Calculated properties

Calculations on Mg3ZnSe4 (space group P-43m, no. 215) with AM05 yield a hole effective mass (harmonic mean over directions) of 0.433 m₀, a G_Hill of 18.03 GPa, a VRH-averaged elastic modulus E of 48.25 GPa, an elastic constant C11 of 64.07 GPa and an elastic constant C12 of 42.46 GPa. With r²SCAN, we obtain for CaSb2SnO6 (space group R3, no. 146) (remark: doubtful) a hole effective mass (harmonic mean over directions) of 2.242 m₀, a G_Hill of 27.97 GPa, a VRH-averaged elastic modulus E of 73.78 GPa, an elastic constant C11 of 141.1 GPa and an elastic constant C12 of 76.24 GPa. Calculations on barium orthostannate (space group P2_1/m, no. 11) with r²SCAN (remark: doubtful) yield a hole effective mass (harmonic mean over directions) of 2.201 m₀. With r2SCAN+D3(BJ), we obtain for Hf2TiSe4S2 (space group P-1) a hole effective mass (harmonic mean over directions) of 0.304 m₀, an ω_max(Γ) of the simulation cell of 314.0 cm-1 and an E_mix (ref. Hf2TiSe6 and Hf2TiS6, both R-3) of 1.398 meV atom⁻¹. With MVS, we obtain for CsGeF3 (space group R3c, no. 161) a hole effective mass (harmonic mean over directions) of 1.466 m₀. With LDA, we obtain for ZnTiTeO6 (space group P312, no. 149) (remark: doubtful) a hole effective mass (harmonic mean over directions) of 2.669 m₀. With r²SCAN, we obtain for Na2SnTeO6 (space group R3, no. 146) (remark: doubtful: two programs disagree under PBEsol) a hole effective mass (harmonic mean over directions) of 5.431 m₀. Calculations on Pb2BiNbO6 (space group C2/m, no. 12) with r2SCAN+rVV10 yield a hole effective mass (harmonic mean over directions) of 0.485 m₀. Calculations on rock-salt sodium bromide (space group Fm-3m, no. 225) (under uniaxial strain of +2% in the [110] direction, other dimensions fixed) with rSCAN yield a hole effective mass (harmonic mean over directions) of 1.117 m₀. With HLE17, we obtain for Cd5S2SeTe2 (space group I-4m2, no. 119) (remark: doubtful) a hole effective mass (harmonic mean over directions) of 0.420 m₀. With TASK, we obtain for Bi4Se4Br3Cl (space group Cm, no. 8) a hole effective mass (harmonic mean over directions) of 1.410 m₀. With AM05, we obtain for BaBeSbH (space group P3m1, no. 156) a hole effective mass (harmonic mean over directions) of 0.717 m₀. Calculations on Sr4Br7Cl (space group P-43m) with PBEsol+D3(BJ) yield a hole effective mass (harmonic mean over directions) of 0.875 m₀. Calculations on CdAlAsO (space group Pca21) with r²SCAN yield a hole effective mass (harmonic mean over directions) of 0.582 m₀ and an ω_max(Γ) of the simulation cell of 681.5 cm-1. Calculations on Be2CuGaSe4 (space group I-42m, no. 121) with LDA yield a hole effective mass (harmonic mean over directions) of 0.346 m₀. With PBEsol, we obtain for MgCdGe2P4 (space group I-4, no. 82) a hole effective mass (harmonic mean over directions) of 0.247 m₀, a G_Hill of 33.44 GPa, a VRH-averaged elastic modulus E of 86.73 GPa, an ω_max(Γ) of the simulation cell of 379.6 cm-1, an E_mix (ref. MgGeP2 and CdGeP2, both I-42d) of -1.759 meV atom⁻¹ and a polycrystalline Poisson's ratio ν (Hill average) of 0.297. Calculations on MgCdZnMoO6 (space group R3, no. 146) with EV93 yield a hole effective mass (harmonic mean over directions) of 2.045 m₀. Calculations on Hf3SSe5 (space group P3m1, no. 156) with r2SCAN+rVV10 yield a hole effective mass (harmonic mean over directions) of 0.283 m₀, a G_Hill of 25.21 GPa, a VRH-averaged elastic modulus E of 61.21 GPa, an elastic constant C11 of 130.9 GPa and an elastic constant C12 of 25.67 GPa. With AM05, we obtain for Cs2KNaOAt2 (space group Immm) (remark: doubtful) a hole effective mass (harmonic mean over directions) of 2.503 m₀. With LDA, we obtain for RbLiCdSe2 (space group I-4m2) a hole effective mass (harmonic mean over directions) of 0.391 m₀. Calculations on Ag2AlBSe4 (space group I-4, no. 82) with TASK (remark: doubtful) yield a hole effective mass (harmonic mean over directions) of 0.814 m₀. With r²SCAN, we obtain for NaLiBe2As2 (space group P-3m1, no. 164) a hole effective mass (harmonic mean over directions) of 0.358 m₀, a G_Hill of 38.03 GPa, a VRH-averaged elastic modulus E of 90.82 GPa, an elastic constant C11 of 179.4 GPa and an elastic constant C12 of 40.28 GPa. Calculations on Rb2Ca2H4ClF (space group I4/mmm, no. 139) with r²SCAN yield a hole effective mass (harmonic mean over directions) of 0.891 m₀. Calculations on B2NP (space group Pmn2_1, no. 31) with r²SCAN yield a hole effective mass (harmonic mean over directions) of 0.352 m₀. With LDA, we obtain for Al4AsSb3 (space group Pmm2, no. 25) (remark: doubtful) a hole effective mass (harmonic mean over directions) of 0.173 m₀. With N12, we obtain for Cs2CaCdSb2 (space group P-4m2, no. 115) a hole effective mass (harmonic mean over directions) of 0.605 m₀, a G_Hill of 9.95 GPa, a VRH-averaged elastic modulus E of 24.64 GPa, an elastic constant C11 of 38.17 GPa and an elastic constant C12 of 7.86 GPa. With HLE17, we obtain for CaMgSi (space group F-43m) a hole effective mass (harmonic mean over directions) of 1.298 m₀. With PBEsol, we obtain for Mg3BiClI2 (space group Pm, no. 6) a hole effective mass (harmonic mean over directions) of 0.281 m₀, a G_Hill of 5.29 GPa, a VRH-averaged elastic modulus E of 14.34 GPa, a polycrystalline Poisson's ratio ν (Hill average) of 0.356 and a v_L (polycrystal) of 2.524 km s⁻¹. Calculations on Cs2CdSnI6 (space group Fm-3m, no. 225) with r²SCAN yield a hole effective mass (harmonic mean over directions) of 0.444 m₀. Calculations on Rb2LaBiS4 (space group P2/m, no. 10) with r²SCAN yield a hole effective mass (harmonic mean over directions) of 0.721 m₀. Calculations on CsRbSr2P2 (space group P4mm, no. 99) with vdW-DF3-opt1 yield a hole effective mass (harmonic mean over directions) of 0.739 m₀. Calculations on CsTlO2 (space group R-3m, no. 166) with PBEsol+SOC (remark: doubtful) yield a hole effective mass (harmonic mean over directions) of 1.199 m₀.